Calculated properties

[MS-PBEl] Zr2Ag2InSn3 [Fmmm] (remark: doubtful: it includes the strain energy of another functional's geometry): energy of mixing from ZrAgIn2 and ZrAgSn2 in the P4/mmm structure = -5.152 meV/atom